Computed values

Formula & Space group & System & Theory & Remark & Result \\
\hline
LiInSn$_{2}$O$_{6}$ & Pmm2 & (001) biaxial strain, ε = -1.5% & MACE-MPA-0+D3(BJ) (machine-learned potential) & - & energy relative to the unstrained cell 4.070 meV/atom; mean in-plane stress, positive in tension -3.179 GPa \\
NbTi$_{3}$Si$_{2}$Ge$_{2}$ & Pmmm & [010] axis strained uniaxially by +1.5% & DFT (PBEsol) & - & energy relative to the unstrained cell 1.003 meV/atom; uniaxial stress, positive in tension 1.962 GPa \\
SrTiO$_{3}$ & Amm2 & [001] axis strained uniaxially by -1.5% & DFT (PBEsol) & doubtful & energy relative to the unstrained cell 2.219 meV/atom; uniaxial stress, positive in tension -4.106 GPa \\
ordered GaTe$_{0.5}$Se$_{0.5}$ & P6$_{3}$mc & (0001) biaxial strain, ε = +1.5% & PBE+D3(BJ) & - & energy relative to the unstrained cell 3.145 meV/atom; mean in-plane stress, positive in tension 1.263 GPa \\
TiTaWCo$_{9}$ & P3m1 & uniaxial [0001] strain of +2.4%, laterally clamped & EAM (force field) & - & energy relative to the unstrained cell 6.990 meV/atom; uniaxial stress, positive in tension 7.348 GPa \\
Sb$_{2}$S$_{3}$ & - & nanosheet, under an in-plane biaxial strain of -1% & PBEsol+D3 & - & energy relative to the unstrained cell 1.669 meV/atom; mean in-plane stress, positive in tension -1.067 N/m \\
W$_{2}$MoSi$_{6}$ & C222 & (001) biaxial strain, ε = +2.4% & PET-MAD-S 1.6 (machine-learned potential) & - & energy relative to the unstrained cell 17.86 meV/atom; mean in-plane stress, positive in tension 8.536 GPa \\
Li$_{2}$GeMoO$_{6}$ & R$\bar{3}$ & +4.5% [11$\bar{2}$0]/[1$\bar{1}$00] shear strain & MS2 & - & energy relative to the unstrained cell 7.547 meV/atom; shear stress 5.616 GPa \\
CdCl2 & R-3m & -1.5% biaxial strain in the (0001) plane & r2SCAN+D3(BJ) & - & energy relative to the unstrained cell 2.983 meV/atom; mean in-plane stress, positive in tension -1.098 GPa \\
LaMnCo & Imma & (001) biaxial strain, ε = +1.5% & PET-OMat-S (machine-learned potential) & - & energy relative to the unstrained cell -0.203 meV/atom; mean in-plane stress, positive in tension -0.110 GPa \\
InSc2AlO6 & R3 & +0.5% biaxial strain in the (0001) plane & DFT (PBE) & doubtful: it includes the strain energy of another functional's geometry & energy relative to the unstrained cell -4.824 meV/atom \\
LiNbO3-type ZnTiO$_{3}$ & R3c & [1$\bar{1}$00] axis strained uniaxially by +1.5% & PET-OMAD-S (machine-learned potential) & - & energy relative to the unstrained cell 1.400 meV/atom; uniaxial stress, positive in tension 2.937 GPa \\